At the PBEsol level, CdIr$_4$ (R-3m, No. 166) (biaxially strained by -0.75% in the (0001) plane) shows a V/N of 14.7 A^3/atom.
According to HSE06, ordered Sc$_{0.5}$Al$_{0.5}$N (P3m1, No. 156) has a calculated E$_g$ (direct) of 4.493 eV.
At the PBE+D3(BJ) level, NbHfSe$_4$ (P2/m, No. 10) (at 2 GPa) shows a V/N of 21.3 A^3/atom.
According to PBE, Nb$_2$TaHfC$_4$ (C2/m, No. 12) (under biaxial strain of -3% in the (001) plane, other dimensions fixed) has a N(E) within ~0.2 eV of E$_F$ of 0.301 states/eV per atom.
At the PBEsol level, ZnCd$_2$Te$_3$ (Cmc2$_1$, No. 36) (biaxially strained by +1% in the (010) plane) shows a V/N of 32.3 A^3/atom.
At the PBE+U level, Co$_9$EuMg$_2$ (P6$_3$/mmc, No. 194) shows a highest spin magnetic moment among all atomic sites of 6.690 Bohr magnetons.
According to PBE+D3(BJ), Mo3ReS8 (Imm2) (+1.5% biaxial strain in the (010) plane, other dimensions held) has a mean nearest-neighbour (NN) spacing of 2.399 Å, a shortest center-to-vertex distance in the Mo coordination polyhedron of 2.401 Å and a maximum first-shell bond length around molybdenum of 2.446 Å.
At the SevenNet-0+D3(BJ) (machine-learned potential) level, gamma-CuI shows a total-energy difference E − E_R3m of -0.05 meV/atom.